Simulation summary

trigonal CaHfBr6 [P-31m] by r2SCAN+rVV10 -> density of states effective mass for electrons 5.0 m_0, conduction band effective density of states Nc at 300 K 2.8e+20 cm^-3, E_CB2 − E_CB1 0.52 eV, mh 2.5 m_0, effective hole mass for density of states calculations 3.9 m_0, effective density of states for holes at T = 300 K 1.9e+20 cm^-3
orthorhombic lutetium molybdate by DFT-r2SCAN -> me* 2.00 m_0
monoclinic Sc4SnAsSe2 [P2/m] by DFT-r2SCAN -> density of states at the Fermi level with spin-orbit coupling 0.30 per eV per atom
orthorhombic La5Sn13 [Immm] by DFT-r2SCAN -> ρλ along the worst axis 111 ×10⁻¹⁶ Ω m²